HSE06 on r2SCAN geometries predicts that an O atom (bonded to 1 Ga and 2 Zn at 1.83 to 1.98 Å) in amorphous multicomponent oxide with In, Ga and Zn cations in a mole ratio of 1:2:1 (pristine, quenched model 3) (remark: such values missed their lab check; a learned potential made the glass) has a ¹⁷O quadrupole coupling constant (C_Q) of -3.32 MHz.
HSE06 on r2SCAN geometries gives an O atom (bonded to 2 In and 2 Zn; 2.94 Å from the defect) at an O vacancy (charge 0; the missing O was bonded to 1 In and 3 Zn; nearest metals Zn at 1.7 Å, Zn at 1.8 Å, In at 2.0 Å, Zn at 2.4 Å and In at 3.3 Å) in a-InZnO (In:Zn = 1:3) (remark: such values missed their lab check; a learned potential made the glass) a ¹⁷O quadrupole coupling constant (C_Q) of 1.58 MHz.
HSE06 on r2SCAN geometries predicts that an O atom (bonded to 2 In and 1 Zn; 2.88 Å from the defect) at interstitial H (charge -1; as a hydroxyl; nearest metals Zn at 2.6 Å, In at 2.6 Å, In at 2.7 Å, Ga at 2.8 Å and Ga at 3.1 Å) in amorphous In-Ga-Zn oxide (In:Ga:Zn = 4:2:3) (remark: such values missed their lab check; a learned potential made the glass; it may ionize in a larger cell; metals trap two of the electrons, and in HSE06 such forms are almost never as stable as charge +1) has a ¹⁷O quadrupole coupling constant (C_Q) of 5.66 MHz.
r2SCAN meta-GGA predicts that an O atom (bonded to 1 In and 2 Ga; 3.08 Å from the defect) at interstitial H (charge -1; as a hydroxyl; nearest metals Ga at 2.3 Å, Ga at 2.6 Å, Ga at 2.7 Å, In at 2.8 Å and Ga at 3.1 Å) in a-InGaO (In:Ga = 1:2) (remark: such values missed their lab check; a learned potential made the glass; metals trap two of the electrons, and in HSE06 such forms are almost never as stable as charge +1; includes a lasting rearrangement of the glass) has a ¹⁷O quadrupole coupling constant (C_Q) of 5.10 MHz and an asymmetry parameter of the nuclear quadrupole interaction of 0.43.
HSE06 on r2SCAN geometries gives an O atom (bonded to 1 Ga and 3 Zn; 2.93 Å from the defect) at an O vacancy holding one H (charge +1; as H on metal; the missing O was bonded to 1 In and 3 Zn; nearest metals Zn at 1.9 Å, Zn at 1.9 Å, Zn at 1.9 Å, In at 2.4 Å and Zn at 3.4 Å) in amorphous multicomponent oxide with In, Ga and Zn cations in a mole ratio of 1:1:4 (remark: such values missed their lab check; a learned potential made the glass) a ¹⁷O quadrupole coupling constant (C_Q) of -2.60 MHz.
r2SCAN meta-GGA predicts that an O atom (bonded to 3 Ga; 3.80 Å from the defect) at an O vacancy holding one H (charge +1; as H on metal; the missing O was bonded to 2 In and 1 Ga; nearest metals In at 2.0 Å, Ga at 2.0 Å, In at 2.1 Å, Ga at 3.0 Å and In at 3.5 Å) in amorphous InGaZnO4 of low density (5.24 g/cm³) (remark: such values missed their lab check; a learned potential made the glass) has a ¹⁷O quadrupole coupling constant (C_Q) of 4.87 MHz and an asymmetry parameter of the nuclear quadrupole interaction of 0.40.
r2SCAN meta-GGA gives an O atom (bonded to 3 Ga and 1 Zn at 1.87 to 2.14 Å) in a-GaZnO (Ga:Zn = 5:1) (pristine, quenched model 1) (remark: such values missed their lab check; a learned potential made the glass) a ¹⁷O quadrupole coupling constant (C_Q) of 1.82 MHz and an asymmetry parameter of the nuclear quadrupole interaction of 0.35.
LAK on r2SCAN geometries gives an O atom (bonded to 2 In, 1 Ga and 1 Zn; 3.85 Å from the defect) at interstitial H (charge -1; as a hydroxyl; nearest metals Zn at 2.6 Å, Ga at 2.6 Å, In at 2.8 Å, Ga at 2.9 Å and Zn at 3.3 Å) in amorphous multicomponent oxide with In, Ga and Zn cations in a mole ratio of 3:2:1 (remark: such values missed their lab check; a learned potential made the glass; metals trap two of the electrons, and in HSE06 such forms are almost never as stable as charge +1; includes a lasting rearrangement of the glass) a ¹⁷O quadrupole coupling constant (C_Q) of 1.92 MHz.
LAK on r2SCAN geometries gives an O atom (bonded to 2 In and 2 Zn; 2.92 Å from the defect) at interstitial H (charge -1; as H on metal; nearest metals Zn at 1.7 Å, In at 1.8 Å, Zn at 2.7 Å, Zn at 2.8 Å and Zn at 2.8 Å) in a-InZnO (In:Zn = 1:1) (remark: such values missed their lab check; a learned potential made the glass; usually not the lowest form at this charge) a ¹⁷O quadrupole coupling constant (C_Q) of -1.76 MHz.
HSE06 on r2SCAN geometries gives an O atom (bonded to 3 In; 3.02 Å from the defect) at an O vacancy holding one H (charge +1; as H on metal; the missing O was bonded to 2 In and 1 Ga; nearest metals Ga at 2.0 Å, In at 2.4 Å, In at 2.7 Å, In at 3.1 Å and In at 3.3 Å) in amorphous multicomponent oxide with In, Ga and Zn cations in a mole ratio of 10:1:1 (remark: such values missed their lab check; a learned potential made the glass) a ¹⁷O quadrupole coupling constant (C_Q) of 6.81 MHz.
LAK on r2SCAN geometries gives an O atom (bonded to 1 In, 2 Ga and 1 Zn; 2.89 Å from the defect) at an O vacancy (charge 0; the missing O was bonded to 1 Ga and 2 Zn; nearest metals Ga at 1.6 Å, Zn at 1.7 Å, Zn at 1.8 Å, In at 3.0 Å and Ga at 3.4 Å) in amorphous In-Ga-Zn oxide (In:Ga:Zn = 5:1:3) (remark: such values missed their lab check; a learned potential made the glass) a ¹⁷O quadrupole coupling constant (C_Q) of 3.15 MHz.
LAK on r2SCAN geometries predicts that an O atom (bonded to 4 In at 2.11 to 2.64 Å) in amorphous multicomponent oxide with In, Ga and Zn cations in a mole ratio of 4:1:1 (pristine, quenched model 4) (remark: such values missed their lab check; a learned potential made the glass) has a ¹⁷O quadrupole coupling constant (C_Q) of -2.00 MHz.
HSE06 on r2SCAN geometries predicts that an O atom (bonded to 2 Ga and 1 Zn at 1.82 to 1.95 Å) in amorphous multicomponent oxide with In, Ga and Zn cations in a mole ratio of 1:1:2 (pristine, quenched model 1) (remark: such values missed their lab check; a learned potential made the glass) has a ¹⁷O quadrupole coupling constant (C_Q) of 5.04 MHz.
LAK on r2SCAN geometries gives an O atom (bonded to 2 In and 2 Zn at 1.96 to 2.23 Å) in amorphous multicomponent oxide with In, Ga and Zn cations in a mole ratio of 3:1:1 (pristine, quenched model 2) (remark: such values missed their lab check; a learned potential made the glass) a ¹⁷O quadrupole coupling constant (C_Q) of 2.77 MHz.
LAK on r2SCAN geometries gives an O atom (bonded to 3 In; 2.83 Å from the defect) at interstitial H (charge -1; as H on metal; nearest metals In at 1.9 Å, In at 2.0 Å, Ga at 2.8 Å, Ga at 3.2 Å and In at 3.4 Å) in a-InGaO (In:Ga = 3:1) (remark: such values missed their lab check; a learned potential made the glass; usually not the lowest form at this charge) a ¹⁷O quadrupole coupling constant (C_Q) of 4.11 MHz.
r2SCAN with semicore states predicts that an O atom (bonded to 3 In at 2.11 to 2.21 Å) in amorphous In2O3 (pristine, quenched model 1) (remark: such values missed their lab check; a learned potential made the glass) has a ¹⁷O quadrupole coupling constant (C_Q) of 4.95 MHz.